a single gas-phase pair of neutral Si and Rb atoms (lowest-energy state found, zero impact parameter, as a function of c.m. collision energy) was studied in scalar-relativistic CCSD(T) (remark: not checked against measurements), where its distance of closest approach (at 1 eV) equals 2.269 Å, its distance of closest approach (at 3 eV) equals 2.014 Å, its distance of closest approach (at 10 eV) equals 1.656 Å, its distance of closest approach (at 30 eV) equals 1.352 Å, its distance of closest approach (at 100 eV) equals 1.033 Å and its distance of closest approach (at 300 eV) equals 0.744 Å.